Calculated properties

When tetragonal KLaRu2O6 (P4/mmm) is calculated with PBE, the D(E) averaged from about 0.2 eV below to about 0.2 eV above EF is 0.698 states/eV per atom, the near-EF spin polarization is 13.73 % and the maximum spin magnetic moment on a single atom is 0.274 μB.

We ran rSCAN on InGa (C2/m) and found that its D(E) averaged from about 0.2 eV below to about 0.2 eV above EF is 0.372 states/eV per atom and its Fermi velocity averaged over the Fermi surface is 14.47 10⁵ m/s.

When hexagonal ZrTaNb2N4 (P-6m2) (uniaxially strained by +3% along [0001]) is calculated with WC, the D(E) averaged from about 0.2 eV below to about 0.2 eV above EF is 0.230 states/eV per atom.

We ran PBEsol on tetragonal Pb2CdSn2Te5 (P4mm) (remark: doubtful) and found that its D(E) averaged from about 0.2 eV below to about 0.2 eV above EF is 0.301 states/eV per atom.

When L10 PtZn (P4/mmm) (-3.6% biaxial strain in the (001) plane) is calculated with PBEsol, the D(E) averaged from about 0.2 eV below to about 0.2 eV above EF is 0.243 states/eV per atom, the Fermi velocity averaged over the Fermi surface is 11.37 10⁵ m/s and the mean in-plane normal stress in the tension-positive convention is -9.304 GPa.

When cubic strontium manganese trioxide (SrMnO3) (Pm-3m) is calculated with BLYP (remark: not the ground state; doubtful), the D(E) averaged from about 0.2 eV below to about 0.2 eV above EF is 0.293 states/eV per atom and the near-EF spin polarization is 73.72 %.

We ran PBEsol on orthorhombic Hf2ZrTiN4 (Cmmm) (2 GPa) and found that its D(E) averaged from about 0.2 eV below to about 0.2 eV above EF is 0.347 states/eV per atom.

We ran PBE+D3(BJ) on TiSSe (P3m1) and found that its D(E) averaged from about 0.2 eV below to about 0.2 eV above EF is 0.252 states/eV per atom, its Fermi velocity averaged over the Fermi surface is 3.669 10⁵ m/s, its Voigt–Reuss–Hill shear modulus is 30.75 GPa, its VRH Young's modulus is 74.15 GPa, its second-order elastic constant C11 is 125.2 GPa and its second-order elastic constant C12 is 26.48 GPa.

When trigonal PtAl (P3m1) is calculated with TPSS, the D(E) averaged from about 0.2 eV below to about 0.2 eV above EF is 0.382 states/eV per atom.

We ran PBE+D3(BJ) on orthorhombic AuCuO4 (Amm2) (2 GPa) and found that its D(E) averaged from about 0.2 eV below to about 0.2 eV above EF is 0.614 states/eV per atom.

We ran rev-vdW-DF2 on SnCdS2 (P4mm) (at 1.5 GPa) (remark: doubtful) and found that its D(E) averaged from about 0.2 eV below to about 0.2 eV above EF is 0.208 states/eV per atom.

We ran WC on La2MoN2O2 (P-6m2) (at 3 GPa) and found that its D(E) averaged from about 0.2 eV below to about 0.2 eV above EF is 0.289 states/eV per atom and its maximum spin magnetic moment on a single atom is 0.757 μB.